DFT results

Zr2AgAuZn4 (Amm2); r2SCAN+rVV10+SOC (remark: doubtful: it includes the strain energy of another functional's geometry); energy of mixing from ZrAuZn2 and ZrAgZn2 in the Cmcm structure 2.864 meV/atom
Zr4AgAu3Zn8 (Imm2, No. 44); r2SCAN+rVV10+SOC (remark: doubtful: it includes the strain energy of another functional's geometry); energy of mixing from ZrAuZn2 and ZrAgZn2 in the Cmcm structure 1.535 meV/atom